First-principles data

trigonal Mg₇Ag₂ intermetallic (space group P-3m1), (10-13)-oriented surface
functional: r2SCAN
work function Φ: 3.96 eV